Simulation summary

compound  space group  theory  magnetic moment [μB per atom]
antifluorite lithium selenide  Fm-3m  r²SCAN+rVV10  0.00